DFT results

r2SCAN run on Mn2ScO4 (Imma) finished: computed smallest direct gap = 0.76 eV
r2SCAN run on Cs2NiO2 (I4/mmm) finished: mean atomic volume = 26.3 Å³/atom
RPBE run on (100) rock-salt ZrN surface (Fm-3m, no. 225) (remark: on (100), next to Zr) finished: RPBE energy barrier for dissociative chemisorption of H2(g) = 0.796 eV, RPBE energy of the H2 dissociation transition state relative to the gas-phase molecule and clean surface = 0.80 eV, dissociative chemisorption energy of H2 with fragments on neighbouring sites at the RPBE level = 0.35 eV
r2SCAN run on cubic LiCu (Fd-3m, no. 227) finished: net spin moment = 0.00 Bohr magnetons per atom
r2SCAN run on Sr2Mg2Al15 (R-3m), (0001) surface finished: surface energy per unit area = 0.77 J/m²
r2SCAN run on orthorhombic TaRu2 (Pnma, no. 62) finished: adsorption energy of H2O calculated with the r²SCAN functional = -0.96 eV, adsorption energy of NH3 calculated with the r²SCAN functional = -1.33 eV, r2SCAN adsorption energy difference (H2O minus NH3) = 0.373 eV
r2SCAN run on tetragonal TiFePt2 (I4/mmm, no. 139) finished: max. atomic moment = 3.04 μB, saturation magnetisation μ_0M_s = 0.54 T, modulus of the electron spin polarization P(EF) = 19 %, E(lowest non-FM order) − E(FM) = 105 meV per magnetic atom
r2SCAN+rVV10 run on monoclinic SnSe3 (P21/m, no. 11) finished: computed smallest direct gap = 0.23 eV
r2SCAN run on kotulskite (PdTe) (P63/mmc), (21-30) surface finished: surface energy per unit area = 0.50 J/m²
r2SCAN run on tetragonal Sc5BS4 (I4/m, no. 87) finished: formation enthalpy = -1.87 eV/atom
rev-vdW-DF2 run on tetragonal LaBiOS2 (P4/nmm, no. 129) finished: mean atomic volume = 22.8 Å³/atom
r2SCAN+rVV10 run on tetragonal Cs2TcI4Cl2 (I4/mmm, no. 139) finished: net spin moment = 0.00 Bohr magnetons per atom